compound, symmetry, functional, unit cell dimension a [Å], lattice constant b [Å], length of lattice vector c [Å], density [g/cm³], mean nearest-neighbour (NN) spacing [Å], lattice angle β of the conventional cell [deg]
In3AlAs4, Cm, DFT (PBEsol), 14.00, 4.228, 7.314, 5.228, 2.542, 100.0